We ran PBEsol on a Na-on-Zr substitution (NaZr) in AlB2-type zirconium boride (12.5% Na) and found that its density of states within about 0.4 eV of the Fermi level is 0.152 states/eV per atom.
We ran HISS on a neutral O interstitial in Hf5C4N (C2/m) (30-atom cell) and found that its density of states within about 0.4 eV of the Fermi level is 0.114 states/eV per atom.
We ran N12 on Ag<sub>3</sub>CuIn<sub>8</sub> (P422) and found that its density of states within about 0.4 eV of the Fermi level is 0.385 states/eV per atom.
When a neutral Si vacancy (VSi) in CrMn<sub>2</sub>Si (P4/mmm) (32-atom cell) is calculated with AM05, the density of states within about 0.4 eV of the Fermi level is 0.929 states/eV per atom.
We ran PBEsol on a neutral Fe vacancy in Zr2Fe3Ni (P63/mmc) (36-atom cell) (remark: doubtful) and found that its density of states within about 0.4 eV of the Fermi level is 1.067 states/eV per atom, its spin polarisation near the Fermi level is 2.48 %, its net spin moment of the cell is 1.567 μB and its largest spin moment on one atom is 1.541 μB.
We ran r2SCAN on La4SnPTe2 (P2/m) and found that its density of states within about 0.4 eV of the Fermi level is 0.344 states/eV per atom.
We ran r2SCAN on La<sub>4</sub>AgZn<sub>3</sub> (P4/mmm) and found that its density of states within about 0.4 eV of the Fermi level is 0.924 states/eV per atom.
We ran r2SCAN on Mg<sub>3</sub>Y<sub>3</sub>RhCuZn (P3) and found that its density of states within about 0.4 eV of the Fermi level is 0.742 states/eV per atom.